Simulation summary

Compound; Space group; Case; Method; Result
monoclinic FePd6Pt2; C2/m; -; EAM (force field); "Hill-averaged shear modulus G_H 62.15 GPa; Hill-averaged Young's modulus 170.2 GPa; polycrystalline Poisson's ratio ν (Hill average) 0.369; longitudinal wave speed c_L in a polycrystal 4.638 km/s; S-wave velocity of the polycrystalline material 2.111 km/s; θ_D from elastic constants 291.6 K"
double perovskite Ba2MgWO6; Fm-3m; -; r²SCAN; "Hill-averaged shear modulus G_H 82.91 GPa; Hill-averaged Young's modulus 206.9 GPa; single-crystal elastic constant C11 219.8 GPa; single-crystal elastic constant C12 95.41 GPa; single-crystal elastic constant C44 100.5 GPa"
trigonal AlCTiW; P-3m1; -; PET-OMat-S (machine-learned potential); "Hill-averaged shear modulus G_H 108.9 GPa; Hill-averaged Young's modulus 266.0 GPa; single-crystal elastic constant C11 286.6 GPa; single-crystal elastic constant C12 70.36 GPa; single-crystal elastic constant C13 102.7 GPa; single-crystal elastic constant C33 311.5 GPa"
monoclinic Al2NP; Cm; -; PET-OMat-S (machine-learned potential); "Hill-averaged shear modulus G_H 66.08 GPa; Hill-averaged Young's modulus 167.3 GPa; polycrystalline Poisson's ratio ν (Hill average) 0.266; Vickers hardness predicted by an empirical model 9.979 GPa; longitudinal wave speed c_L in a polycrystal 8.702 km/s; S-wave velocity of the polycrystalline material 4.916 km/s"
Mg6RuS6O2; I4/mmm; -; PET-OMat-S (machine-learned potential); "Hill-averaged shear modulus G_H 47.41 GPa; Hill-averaged Young's modulus 115.6 GPa; single-crystal elastic constant C11 127.0 GPa; single-crystal elastic constant C12 34.98 GPa; single-crystal elastic constant C13 28.84 GPa; single-crystal elastic constant C33 184.5 GPa"
rhombohedral Mn3NiS6; R-3; -; PET-OMat-S (machine-learned potential); "Hill-averaged shear modulus G_H 38.30 GPa; Hill-averaged Young's modulus 93.21 GPa; single-crystal elastic constant C11 129.0 GPa; single-crystal elastic constant C12 23.19 GPa; single-crystal elastic constant C13 27.79 GPa; single-crystal elastic constant C33 85.26 GPa"
FeCo3; P63/mmc; -; EAM (force field); "Hill-averaged shear modulus G_H 52.62 GPa; Hill-averaged Young's modulus 143.2 GPa; single-crystal elastic constant C11 230.4 GPa; single-crystal elastic constant C12 161.3 GPa; single-crystal elastic constant C13 107.0 GPa; single-crystal elastic constant C33 334.3 GPa"
HfZr2S6; P-31m; on the lattice of HfTi2S6; r2SCAN+D3(BJ); "Hill-averaged shear modulus G_H 37.63 GPa; Hill-averaged Young's modulus 94.81 GPa; single-crystal elastic constant C11 195.2 GPa; single-crystal elastic constant C12 51.67 GPa; single-crystal elastic constant C13 21.62 GPa"
PdNi3Sn3; Cm; -; PET-OMat-S (machine-learned potential); "Hill-averaged shear modulus G_H 29.70 GPa; Hill-averaged Young's modulus 81.64 GPa; polycrystalline Poisson's ratio ν (Hill average) 0.375; longitudinal wave speed c_L in a polycrystal 4.098 km/s; S-wave velocity of the polycrystalline material 1.835 km/s; θ_D from elastic constants 238.8 K"
AgZnPO4; I-4; -; SevenNet-0 (machine-learned potential); "Hill-averaged shear modulus G_H 17.93 GPa; Hill-averaged Young's modulus 48.15 GPa; single-crystal elastic constant C11 84.14 GPa; single-crystal elastic constant C12 55.42 GPa; single-crystal elastic constant C13 39.45 GPa; single-crystal elastic constant C33 50.94 GPa"
rhombohedral SrPbF6 (strontium hexafluoroplumbate(IV)); R-3; -; PET-MAD-S 1.6+D3(BJ) (machine-learned potential); "Hill-averaged shear modulus G_H 22.04 GPa; Hill-averaged Young's modulus 57.87 GPa; single-crystal elastic constant C11 89.84 GPa; single-crystal elastic constant C12 34.83 GPa; single-crystal elastic constant C13 20.63 GPa; single-crystal elastic constant C33 134.5 GPa"
SrB6; Pm-3m; -; LDA; "Hill-averaged shear modulus G_H 117.7 GPa; Hill-averaged Young's modulus 283.7 GPa; single-crystal elastic constant C11 447.3 GPa; single-crystal elastic constant C12 17.24 GPa; single-crystal elastic constant C44 76.70 GPa; polycrystalline Poisson's ratio ν (Hill average) 0.206"